bare Mo(110), bis(ethylbenzene)molybdenum adsorbed on a full inhibitor layer of bis(dimethylamino)dimethylsilane (bound by SiMe2(NMe2)2 → SiC6H17N2* + ½ H2; 2.0 per nm²), less one molecule per cell,, 1.54 nm² cell, gas at 10 Pa by transition-state theory on optB88-vdW//r²SCAN+rVV10 (remark: not checked against measurements; a structure isn't fully relaxed; with estimated vibrations) -> log10 θeq of the intact molecule at 250 °C, neglecting reactions 0.0
SiCl2OCH(CH2N(CH3)2)(CH3) adsorbed on Ni/Si-terminated NiSi(010) (axes b < a < c) by RPBE//rev-vdW-DF2 (remark: the same calculation in rev-vdW-DF2 missed its lab check; the surface itself rearranges) -> formation energy (against CH4(g), NH3(g), H2O(g), SiH4(g), HCl(g) and H2(g)) 3.03 eV
gaseous LuI3, name: lutetium triiodide by ωB97X-D3(BJ) -> Lu Hirshfeld charge 0.63 e, Hirshfeld atomic charge of each I -0.21 e
Ir(CF3C(O)CC(CF3)O)/Ir(111) by rev-vdW-DF2 (remark: this method missed its lab check) -> ΔE_form, energy zero set by solid Ir and H2O, CH4, HF and H2 gases 10.43 eV
amorphous SiO2 with 4.1 OH groups/nm², O atom (in a molecule with no bond to the surface; bonded to C; accepting 2 H bonds from O) of intact adsorbed acetone, 0.69 nm⁻² coverage by PBEsol ΔSCF on r²SCAN+rVV10 geometries (remark: its lab check passed, but had no case like this; one small patch, and a learned potential made the glass; the surface is metastable, as it has a lower form; at best metastable, as a reacted form is lower) -> O 1s core-level binding energy (CLBE, from the surface's pre-adsorption vacuum level, aligned to one measured peak) 538.60 eV, O 1s core-level shift with respect to the substrate line 0.44 eV
CoCl2(10-14), reaction Co(NH3)* + NH3(g) → Co(NH3)2* at a top Co atom (originally bonded to 5 Cl), 1.49 nm² cell by HSE06-D3(BJ)//r²SCAN+rVV10 (remark: not checked against measurements) -> reaction energy of ligand uptake -0.73 eV
N-doped amorphous In-Zn-O (one N_O, In:Zn = 1:1), O site originally coordinated by Zn (1.95 Å) and two In (2.05 and 2.11 Å) by HSE06 (remark: a learned potential made the glass; not checked against measurements, and a related check on crystals missed; a single hole may be bound too weakly; one site in one model) -> effective electron–electron correlation energy U -0.58 eV
gas-phase unimolecular decomposition of the WOF4 cation to WOF3 + F⁺ by ωB97M-V//ωB97X-D3(BJ) (remark: not checked against measurements) -> ΔE_diss(0 K) 10.06 eV